Computed values

Si3Ge2Sn (Imm2, orthorhombic), under biaxial strain of -2.4% in the (001) plane | GFN1-xTB (tight binding) | V/N 23.7 Å^3/atom
calcium digermanide (CaGe2) (I4/mmm, tetragonal) | r2SCAN (remark: doubtful: it includes the strain energy of another functional's geometry) | E_f -0.29 eV atom⁻¹